Computed values

formula  system  method  remark  thermodynamically stable charge state for all Fermi levels in the In0.5Ga0.5As gap [e]
Ga dangling bond (backed by two As and one O) with Mg in place of the Ga near the interface of Al2O3 on cation-terminated In0.5Ga0.5As(001)  0.4 Å into the In0.5Ga0.5As from interface 1, the upper cation-terminated (001) face of In0.5Ga0.5As against Al2O3  HSE  one site in one model; shallow levels aren't counted  0.00